{"formula": "CuSnTi", "sg": "P63mc, no. 186", "xc": "TM", "DOS near E_F (about ±0.2 eV) [states/eV per atom]": 0.542}
{"formula": "ordered Zr0.5Hf0.5V2", "sg": "F-43m, no. 216", "xc": "optB88-vdW", "DOS near E_F (about ±0.2 eV) [states/eV per atom]": 2.006}
{"formula": "AsBiHgSn", "sg": "I212121, no. 24", "xc": "r2SCAN meta-GGA", "DOS near E_F (about ±0.2 eV) [states/eV per atom]": 0.101}
{"formula": "ordered ScTe0.5Se0.5", "sg": "P-6m2, no. 187", "case": "under uniaxial strain of +4.5% in the [0001] direction", "xc": "rSCAN", "DOS near E_F (about ±0.2 eV) [states/eV per atom]": 0.763, "mean Fermi speed [10⁵ m/s]": 3.001, "E_strained − E_unstrained [meV/atom]": 12.25, "uniaxial normal stress (compression negative) [GPa]": 3.608}
{"formula": "RuIn2", "sg": "Fddd", "case": "at 3 GPa", "xc": "MS2", "DOS near E_F (about ±0.2 eV) [states/eV per atom]": 0.127}
{"formula": "MgNZr3", "sg": "Pmmm, no. 47", "case": "12 GPa", "xc": "DFT (PBEsol)", "DOS near E_F (about ±0.2 eV) [states/eV per atom]": 0.604}
{"formula": "CuGeP2", "sg": "I-42d, no. 122", "xc": "r2SCAN meta-GGA", "DOS near E_F (about ±0.2 eV) [states/eV per atom]": 0.491}
{"formula": "ordered In2S0.5Se0.5", "sg": "C2/m, no. 12", "case": "biaxial ε_∥ = +2%, (001) plane", "xc": "r2SCAN meta-GGA", "DOS near E_F (about ±0.2 eV) [states/eV per atom]": 0.270, "E_strained − E_unstrained [meV/atom]": 2.201, "average in-plane stress (tensile positive) [GPa]": 0.619}
{"formula": "Cu2InY", "sg": "Fm-3m, no. 225", "case": "fixed HfCu2In cell", "xc": "LDA+SOC", "DOS near E_F (about ±0.2 eV) [states/eV per atom]": 0.292, "mean Fermi speed [10⁵ m/s]": 6.932}
{"formula": "GaZr5", "sg": "Cmmm, no. 65", "xc": "SOGGA11", "remark": "doubtful: the average over energy may be far from the value at the Fermi level itself, and can even change the other way", "DOS near E_F (about ±0.2 eV) [states/eV per atom]": 1.137}
{"formula": "ordered Hf0.5Ti0.5SeTe", "sg": "P3m1, no. 156", "xc": "r²SCAN+rVV10", "DOS near E_F (about ±0.2 eV) [states/eV per atom]": 0.271}
{"formula": "CaInLa2", "sg": "P4/mmm, no. 123", "xc": "DFT (PBEsol)", "DOS near E_F (about ±0.2 eV) [states/eV per atom]": 1.422, "mean Fermi speed [10⁵ m/s]": 2.516, "direction-averaged ω_p [eV]": 2.964, "intraband plasma frequency ω_p (E ∥ ab) [eV]": 3.307, "Drude plasma frequency for light polarized along c [eV]": 2.115, "direction-averaged resistivity scaling figure of merit (ρ_0λ) [10⁻¹⁶ Ω m²]": 16.50}
{"formula": "BaAg3Ge", "sg": "I4mm", "case": "on the lattice of BaAg3Pb", "xc": "DFT (PBEsol)", "DOS near E_F (about ±0.2 eV) [states/eV per atom]": 0.447}
{"formula": "Mn3Pt", "sg": "P63/mmc, no. 194", "case": "fixed Mn3Pb cell", "xc": "r²SCAN+rVV10", "DOS near E_F (about ±0.2 eV) [states/eV per atom]": 0.738, "spin polarization near E_F [%]": -53.89, "largest on-site spin moment [Bohr magnetons]": 4.266, "measured": "unstrained Mn3Pt (phase not stated): ordered moment = 3 μB (for Mn, 77 K, atomically ordered)"}
{"formula": "Pd3ScZn2", "sg": "P4/mmm, no. 123", "xc": "HSE06 hybrid DFT", "DOS near E_F (about ±0.2 eV) [states/eV per atom]": 0.243}
{"formula": "Zr8CN", "sg": "Fm-3m", "xc": "OFR2", "DOS near E_F (about ±0.2 eV) [states/eV per atom]": 0.988}
{"formula": "ordered ZrSe1.5Te0.5", "sg": "P3m1, no. 156", "case": "fixed Pt2Se3Te cell", "xc": "HSE06+D3(BJ)", "DOS near E_F (about ±0.2 eV) [states/eV per atom]": 0.186}
{"formula": "AuFe4Zr", "sg": "F-43m, no. 216", "xc": "r²SCAN+rVV10", "DOS near E_F (about ±0.2 eV) [states/eV per atom]": 0.450, "spin polarization near E_F [%]": -20.69, "largest on-site spin moment [Bohr magnetons]": 2.652}
{"formula": "Ag3Ga", "sg": "Pm-3m, no. 221", "xc": "rSCAN", "DOS near E_F (about ±0.2 eV) [states/eV per atom]": 0.302, "mean Fermi speed [10⁵ m/s]": 11.92}
{"formula": "MoTiSiGe3", "sg": "C2", "case": "-1.5% biaxial strain in the (010) plane", "xc": "HSE06 hybrid DFT", "DOS near E_F (about ±0.2 eV) [states/eV per atom]": 0.196, "average in-plane stress (tensile positive) [GPa]": -6.240}
{"formula": "Cu3Pt2", "sg": "C2/m, no. 12", "xc": "HSE06 hybrid DFT", "DOS near E_F (about ±0.2 eV) [states/eV per atom]": 0.323}
{"formula": "ordered ZrCuGe0.5Si0.5Sb", "sg": "P-4m2, no. 115", "xc": "DFT (PBEsol)", "DOS near E_F (about ±0.2 eV) [states/eV per atom]": 0.209, "G_VRH [GPa]": 54.10, "Hill-averaged Young's modulus [GPa]": 140.2, "elastic modulus C11 [GPa]": 195.3, "elastic modulus C12 [GPa]": 88.25, "elastic modulus C13 [GPa]": 89.61}
{"formula": "TaIr", "sg": "P4/mmm", "xc": "rSCAN", "DOS near E_F (about ±0.2 eV) [states/eV per atom]": 0.703, "mean Fermi speed [10⁵ m/s]": 6.669}
{"formula": "Ga2NSb", "sg": "Pmc21, no. 26", "case": "8 GPa", "xc": "DFT-LDA", "DOS near E_F (about ±0.2 eV) [states/eV per atom]": 0.210}
{"formula": "AgHfPdPt", "sg": "I-4m2, no. 119", "xc": "r²SCAN+rVV10", "DOS near E_F (about ±0.2 eV) [states/eV per atom]": 0.332, "mean Fermi speed [10⁵ m/s]": 6.059}
{"formula": "Au3Nb2", "sg": "Immm, no. 71", "xc": "HSEsol", "DOS near E_F (about ±0.2 eV) [states/eV per atom]": 0.551}
{"formula": "B2 nickel monoaluminide", "case": "under +3% shear between [110] and [001]", "xc": "WC", "DOS near E_F (about ±0.2 eV) [states/eV per atom]": 0.414, "mean Fermi speed [10⁵ m/s]": 7.023}
{"formula": "RhW4", "sg": "I4/m, no. 87", "case": "fixed W4Ag cell", "xc": "r2SCAN meta-GGA", "DOS near E_F (about ±0.2 eV) [states/eV per atom]": 0.996, "direction-averaged ω_p [eV]": 4.909, "intraband plasma frequency ω_p (E ∥ ab) [eV]": 4.658, "Drude plasma frequency for light polarized along c [eV]": 5.375, "direction-averaged resistivity scaling figure of merit (ρ_0λ) [10⁻¹⁶ Ω m²]": 8.660, "basal-plane ρλ [10⁻¹⁶ Ω m²]": 9.733}
{"formula": "rutile iridium oxide", "case": "biaxial ε_∥ = -3.6%, (110) plane", "xc": "HSE06 hybrid DFT", "DOS near E_F (about ±0.2 eV) [states/eV per atom]": 0.307}
{"formula": "AlBaCdPt2", "sg": "I-4m2, no. 119", "case": "fixed BaCdPt2In cell", "xc": "HSEsol", "DOS near E_F (about ±0.2 eV) [states/eV per atom]": 0.385}
{"formula": "Al3Cu", "sg": "P4/nmm, no. 129", "case": "fixed AgAl3 cell", "xc": "DFT-LDA", "DOS near E_F (about ±0.2 eV) [states/eV per atom]": 0.366}
{"formula": "Al4GaRhSc", "sg": "P4/mmm, no. 123", "xc": "DFT-LDA", "DOS near E_F (about ±0.2 eV) [states/eV per atom]": 0.276}